First-principles data

With PBEsol, we obtain for neutral ruthenium on the niobium site (RuNb) in Nb₂RuPd₅ (#55) (supercell of 32 atoms) a density of states within about 0.4 eV of the Fermi level of 0.674 states/eV per atom.
With PBEsol+DMFT, we obtain for Fe2Si (P-3m1) a largest lasting moment of a d shell in the paramagnet of 2.320 μB and a largest instantaneous moment of a d shell of 2.587 μB.
Calculations on zinc on the aluminum site (ZnAl) (site 5 of 5) in In₂GaAl₅As₈ (#6) (1-in-10 replacement) with PBEsol yield a substitution energy of 1.04 eV.
With r2SCAN, we obtain for YbPd₃Pt₂ (#65) a volume of 17.7 Å³/atom.
With r2SCAN, we obtain for indium on the cadmium site (InCd) (site 1 of 3) in Cd₃ZnSe₂Te₂ (#25) (1-in-12 replacement) a lattice constant a of 4.413 Å, a lattice constant b of 4.414 Å, a lattice constant c of 12.56 Å, a mean distance from the doped site to its 4 nearest neighbours of 2.816 Å and a change in volume per atom of 1.095 %.
With PET-OMAD-S (machine-learned potential), we obtain for Sc₁₂Ga₂AlZn (#44) a formation energy of -0.28 eV/atom.
Calculations on a (101̄0)-oriented surface of La₂Ir (#164) (10.9 Å thick layer) with PBEsol yield a surface energy of 0.96 J/m2.
With HSE06, we obtain for the neutral titanium vacancy (VTi) (11-fold site) in Ti₆PtTe₂ (#189) (27-atom cell, chemical potentials of the pure elements) (remark: doubtful: it includes the strain energy of another functional's geometry) a formation energy of 1.54 eV.
Calculations on NbMoS₂Se₂ (#44) with r2SCAN yield a density of states within about 0.4 eV of the Fermi level of 0.353 states/eV per atom.
Calculations on a (111) thin film of Fr₂PtI₆ (ca. 13 Å thick, in the ordered crystal's own setting, outermost Fr sites occupied by Cs) with HSE06 yield a computed smallest direct gap of 1.599 eV.
Calculations on HfTiZr₄Ga₄ (#83) with PBEsol yield a formation energy of -0.56 eV/atom.
With vdW-DF-cx, we obtain for TiMnS₄ (#12) a density of states within about 0.4 eV of the Fermi level of 0.330 states/eV per atom, a spin polarisation near the Fermi level of -17.91 % and a largest spin moment on one atom of 2.675 μB.
Calculations on a (0001)-oriented surface of TiW₃ (#166) (4.6 Å thick layer) with HSE06 yield a computed band gap of 0.00 eV.
With PBEsol+DMFT, we obtain for the neutral titanium vacancy (VTi) (11-fold site) in Ti₅Ni₄P₄ (#2) (supercell of 26 atoms) a largest lasting moment of a d shell in the paramagnet of 0.163 μB and a largest instantaneous moment of a d shell of 1.627 μB.
With HSE06, we obtain for silicon on the aluminum site (SiAl) (14-fold site) in ScTiNi₄Al₂ (#123) (1-in-8 replacement) a substitution energy of -0.09 eV.
With r2SCAN, we obtain for a (112̄0)-oriented surface of Ba₂CaBiO₆ (#148) (12.3 Å thick layer) a mean distance to the nearest neighbour of 2.210 Å, a distance between the film's outermost nuclei of 11.20 Å and a shortest distance between two atoms of 2.018 Å.